DFT results

When the [CeF(OH)(H<sub>2</sub>O)<sub>6</sub>]2+ cation in aqueous media (SAPR-8, S = 0) is calculated with ωB97M-V/SMD//B3LYP-D4 with no outer waters, the Wiberg bond order from Ce to F is 0.97, the Wiberg bond order from Ce to hydroxide is 1.28, the lowest Wiberg bond order from Ce to water is 0.31 and the highest Wiberg bond order from Ce to water is 0.37.
We ran ωB97M-V/SMD//B3LYP-D4 with no outer waters on [CeF(OH)(H<sub>2</sub>O)<sub>5</sub>]⁺ in aqueous solution (distorted capped trigonal prismatic, doublet) and found that its Wiberg bond order from Ce to F is 0.68, its Wiberg bond order from Ce to hydroxide is 0.70, its lowest Wiberg bond order from Ce to water is 0.22 and its highest Wiberg bond order from Ce to water is 0.29.